[GGA-PBEsol] N diffusion along the Σ7(321)[-111] STGB in fcc Ir (remark: the same calculation in r2SCAN missed its lab check): segregation energy from its most stable site in bulk Ir (negative if bound) = -1.26 eV